Computed values

[PBE+D3(BJ)] ordered MoSe1.5Te0.5 [P3m1, #156], -2.25% (0001) biaxial strain: strain component in the direction normal to (0001) = 0.975 %